Computed values

the reaction CHCHCCCHCHCC* → CCCHCHCC* + C2H2* on Al/Ir-terminated IrAl(110) by harmonic transition-state theory on rev-vdW-DF2 (remark: this method missed its lab check on barriers) -> 200 °C forward rate constant, log10(k/s⁻¹) -1.7, 300 °C forward rate constant, log10(k/s⁻¹) 0.9, 400 °C forward rate constant, log10(k/s⁻¹) 2.8, lg(k_rev/s⁻¹) at 300 °C, site-normalised, unit coverages 0.9
surface reaction SiH2OC(CH3)(CHC(CH3)(O))(ads) → acac(ads) + SiH2(ads) on IrSi(011) with Si termination (lattice parameters b < a < c), acac: acetylacetonate by harmonic transition-state theory on rev-vdW-DF2 (remark: this method missed its lab check on barriers; the saddle is mainly another motion than the bond's breaking) -> 200 °C forward rate constant, log10(k/s⁻¹) 1.7, 300 °C forward rate constant, log10(k/s⁻¹) 4.0, 400 °C forward rate constant, log10(k/s⁻¹) 5.6, lg(k_rev/s⁻¹) at 300 °C, site-normalised, unit coverages 8.7
the reaction cyclo[C(CH)CHCHCHCH]* + O* → cyclo[C(C)CHCHCHCH]* + OH* on Rh(211) by harmonic transition-state theory on optB88-vdW//rev-vdW-DF2 (remark: the same calculation in rev-vdW-DF2 missed its lab check on barriers) -> 200 °C forward rate constant per site at unit coverages, log10(k/s⁻¹) 5.0, 300 °C forward rate constant per site at unit coverages, log10(k/s⁻¹) 6.4, 400 °C forward rate constant per site at unit coverages, log10(k/s⁻¹) 7.4, lg(k_rev/s⁻¹) at 300 °C, site-normalised, unit coverages 1.9
scission of surface-bound CCHCHC(C)O into surface-bound CCHCHCO and a carbon adatom on Ir(211) by harmonic transition-state theory on RPBE//rev-vdW-DF2 (remark: the barrier may be far too high, as the path may not begin at the reactant's lowest pose) -> 200 °C forward rate constant, log10(k/s⁻¹) 4.0, 300 °C forward rate constant, log10(k/s⁻¹) 5.8, 400 °C forward rate constant, log10(k/s⁻¹) 7.0, lg(k_rev/s⁻¹) at 300 °C, site-normalised, unit coverages -0.4
dissociation of Ti(cyclo[CCHCHCHCHCH])(C6H6)* into Ti(C6H6)* and cyclo[CCHCHCHCHCH]* on N/Ti-terminated TiN(100) by harmonic transition-state theory on r2SCAN+rVV10//rev-vdW-DF2 (remark: the same calculation in rev-vdW-DF2 missed its lab check on barriers) -> 200 °C forward rate constant, log10(k/s⁻¹) -1.1, 300 °C forward rate constant, log10(k/s⁻¹) 1.4, 400 °C forward rate constant, log10(k/s⁻¹) 3.1, lg(k_rev/s⁻¹) at 300 °C, site-normalised, unit coverages 11.7
the reaction CH3CCH* → CH2CCH* + H* on Al-terminated θ-CuAl2(001) by harmonic transition-state theory on optB88-vdW//rev-vdW-DF2 (remark: the same calculation in rev-vdW-DF2 missed its lab check on barriers) -> 200 °C forward rate constant, log10(k/s⁻¹) 2.1, 300 °C forward rate constant, log10(k/s⁻¹) 3.8, 400 °C forward rate constant, log10(k/s⁻¹) 5.1, lg(k_rev/s⁻¹) at 300 °C, site-normalised, unit coverages 4.5, log₁₀ of the surface reaction probability per collision from the gas phase at 300 °C 0.0
reaction CoO(iPr-amd)* → CoO* + iPr-amd* on Co(0001), iPr-amd: N,N'-diisopropylacetamidinate by harmonic transition-state theory on rev-vdW-DF2 (remark: this method missed its lab check on barriers) -> 200 °C forward rate constant, log10(k/s⁻¹) 3.3, 300 °C forward rate constant, log10(k/s⁻¹) 4.9, 400 °C forward rate constant, log10(k/s⁻¹) 6.1, lg(k_rev/s⁻¹) at 300 °C, site-normalised, unit coverages 9.8
Cl atom transfer from adsorbed TiCl4 to the Al-terminated Al3Ti(110) surface, leaving TiCl3* by harmonic transition-state theory on RPBE//rev-vdW-DF2 -> 200 °C forward rate constant, log10(k/s⁻¹) 9.2, 300 °C forward rate constant, log10(k/s⁻¹) 9.9, 400 °C forward rate constant, log10(k/s⁻¹) 10.4, lg(k_rev/s⁻¹) at 300 °C, site-normalised, unit coverages 10.9, log₁₀ of the surface reaction probability per collision from the gas phase at 300 °C 0.0
reaction chd* → cyclo[CH2CHCHCHCHCH]* + H* on Mo(110) precovered with 10.7 H per nm², 1.12 nm² cell, chd: 1,3-cyclohexadiene by harmonic transition-state theory on RPBE//rev-vdW-DF2 (remark: may be too fast, as any rise to the separated fragments isn't counted) -> 200 °C forward rate constant, log10(k/s⁻¹) 11.1, 300 °C forward rate constant, log10(k/s⁻¹) 11.5, 400 °C forward rate constant, log10(k/s⁻¹) 11.7
decomposition of surface-bound CHCO to surface-bound CHC and oxygen adatom on Pt(111) by harmonic transition-state theory on optB88-vdW//rev-vdW-DF2 (remark: the same calculation in rev-vdW-DF2 missed its lab check on barriers) -> 200 °C forward rate constant, log10(k/s⁻¹) -17.8, 300 °C forward rate constant, log10(k/s⁻¹) -12.4, 400 °C forward rate constant, log10(k/s⁻¹) -8.7, lg(k_rev/s⁻¹) at 300 °C, site-normalised, unit coverages 2.2
decomposition of surface-bound CH3CH to surface-bound CH3C and hydrogen adatom on Ru(10-11) by harmonic transition-state theory on rev-vdW-DF2 (remark: this method missed its lab check on barriers) -> 200 °C forward rate constant, log10(k/s⁻¹) 13.0, 300 °C forward rate constant, log10(k/s⁻¹) 13.1, 400 °C forward rate constant, log10(k/s⁻¹) 13.1, lg(k_rev/s⁻¹) at 300 °C, site-normalised, unit coverages 4.0
the reaction Al(CH3)2* + WOF4* → Al(CH3)2F* + WOF3* on W(110) by harmonic transition-state theory on r2SCAN+rVV10//rev-vdW-DF2 (remark: the same calculation in rev-vdW-DF2 missed its lab check on barriers; only an estimate, as no saddle converged) -> 200 °C forward rate constant per site at unit coverages, log10(k/s⁻¹) 12.3, 300 °C forward rate constant per site at unit coverages, log10(k/s⁻¹) 12.4, 400 °C forward rate constant per site at unit coverages, log10(k/s⁻¹) 12.4